gas-phase ion-pair formation e⁻ + GaMe3(OMe2) → GaMe2(OMe2)⁺ + CH3⁻ + e⁻ by ωB97M-V//ωB97X-D3(BJ) (remark: not checked against measurements) => thermochemical threshold energy at 0 K 8.13 eV
gas-phase reaction e + BH → H⁺ + B + 2e by ωB97M-V//ωB97X-D3(BJ) (remark: not checked against measurements) => thermochemical threshold energy at 0 K 16.99 eV
the gas-phase dissociative ionization e⁻ + SiFClI → SiClI + F⁺ + 2 e⁻ by CCSD(T)//ωB97X-D3(BJ) (remark: not checked against measurements) => thermochemical threshold energy at 0 K 22.00 eV
gas-phase electron-impact dissociative ionization TaCl2Br + e⁻ → Br⁺ + TaCl2 + 2e⁻ by B2GP-PLYP-D3(BJ)//ωB97X-D3(BJ) (remark: not checked against measurements; a ground state's spin is unsure) => thermochemical threshold energy at 0 K 15.79 eV
the gas-phase dissociative ionization e⁻ + C2F3 → CF2 + CF⁺ + 2 e⁻, parent molecule: trifluorovinyl radical by ωB97M-V//ωB97X-D3(BJ) (remark: not checked against measurements) => thermochemical threshold energy at 0 K 11.77 eV
the gas-phase dissociative ionization e⁻ + GaMe2(iPr) → GaMe2⁺ + iPr + 2 e⁻ by PBE0-D3(BJ)//ωB97X-D3(BJ) (remark: not checked against measurements) => thermochemical threshold energy at 0 K 8.58 eV
the gas-phase dissociative ionization e⁻ + RuO(OH)2 → Ru(OH)2⁺ + O + 2 e⁻ by CCSD(T)//ωB97X-D3(BJ) (remark: not checked against measurements; some of this molecule's thresholds have a large triples correction; a ground state's spin is unsure) => thermochemical threshold energy at 0 K 13.45 eV
gas-phase ion-pair formation e⁻ + TaCl4(SMe) → TaCl3(SMe)⁺ + Cl⁻ + e⁻ by ωB97M-V//ωB97X-D3(BJ) (remark: not checked against measurements) => thermochemical threshold energy at 0 K 6.96 eV